Simulation summary

ZnRh2Sr2 [Immm], (112)-oriented surface
functional: r²SCAN
surface energy σ: 0.89 J m⁻²

RbTaO3 [Pm-3m]
functional: HSE06
calculated band gap: 3.46 eV

Co10Ge3O16 [R-3m]
functional: r2SCAN+U
net spin moment: 0.41 μB/atom

KSbO2 [C2/c]
functional: HSE06
calculated band gap: 2.81 eV

SnTa5 [Cmmm]
functional: r²SCAN
net spin moment: 0.00 μB/atom

MnTl2Cl4 [I4/mmm], (116)-oriented surface
functional: r2SCAN+rVV10
surface energy σ: 0.32 J m⁻²

ordered Mg0.5Zn0.5O [Pmc2_1], element: O
functional: r2SCAN-L
average σ_iso(¹⁷O): 254 ppm
spread in oxygen-17 nuclear shielding constants among sites: 3 ppm

MnP-type IrSi [Pnma]
functional: r²SCAN
elastic shear modulus: 95 GPa
modulus of elasticity in tension: 251 GPa

ordered Mg0.25Zn0.75S [P-43m]
functional: the Wannier-Mott model (on r2SCAN's masses and permittivity)
remark: by the Wannier-Mott model
calculated electron–hole binding energy counted in the optical gap E_opt: 0.08 eV

2H-WSe2
functional: r2SCAN+rVV10
B_0: 52 GPa
observed: bulk modulus = 72 GPa

SnTi2CaO6 [Pmn2_1]
functional: PBEsol
volume per atom: 11.7 Å^3/atom

L12 InLa3 [Pm-3m]
functional: r²SCAN
lowest energy change on exchanging the positions of two dissimilar atoms: 1.15 eV